PdRh (P3̄m1, No. 164) by PBEsol => near-Fermi-level density of states (DOS, window half-width ≈ 0.2 eV) 1.890 states/eV per atom, average Fermi velocity 2.718 10⁵ m/s
Mg3Ir2RhIn3 (P-62m), neutral In-on-Ir antisite, 27-atom cell by r2SCAN => avg. 1NN radial relaxation around the defect (+ outward, − inward) 0.110 Å, maximum host-atom displacement Δr_max 0.198 Å
ZrTaO4 (P-1), Ti substituting for Zr, 1 in 6 by HSE06 => near-Fermi-level density of states (DOS, window half-width ≈ 0.4 eV) 0.211 states/eV per atom, maximum local spin moment 1.077 μ_B
Zn₂Pb₃S₂Te₃ (010) (Cm, No. 8), slab thickness = 8.2 Å by PBEsol => surface formation energy 0.3 J/m2
CoRu₈Mo₅ (Cm, No. 8), Ti(Mo) (next to 8 Mo and 4 Ru), 1/15 substitution by HSE06 => near-Fermi-level density of states (DOS, window half-width ≈ 0.4 eV) 0.746 states/eV per atom
La2FeGaC (P4/mmm) by HSE06 (remark: doubtful) => elastic stiffness c44 38.68 GPa, Poisson's ratio (Hill) 0.266, longitudinal wave velocity of the polycrystalline aggregate 4.578 km s⁻¹, polycrystalline transverse sound velocity 2.587 km s⁻¹, Θ_D (elastic) 303.4 K
FeWV₂ (Fm3̄m, No. 225), Nb(V), 1/16 substitution by PBEsol => near-Fermi-level density of states (DOS, window half-width ≈ 0.4 eV) 0.856 states/eV per atom
Ir₃Cr (0001) (P6₃/mmc, No. 194), slab thickness = 4.3 Å by vdW-DF-C09 => calculated band-gap energy 0.0 eV
GaMg₂ (P6̄2m, No. 189), Li(Mg) (next to 6 Ga and 6 Mg), 1/24 substitution by r2SCAN => substitutional energy -0.4 eV
InCu₂Pd₃ (010) (Cmmm, No. 65), slab thickness = 12.3 Å by r2SCAN => work function 4.5 eV
WTa₁₁ (010) (Cmmm, No. 65), slab thickness = 20.8 Å by HISS => calculated band-gap energy 0.0 eV
PbAgLa (P6₃mc, No. 186) by LDA => near-Fermi-level density of states (DOS, window half-width ≈ 0.2 eV) 0.208 states/eV per atom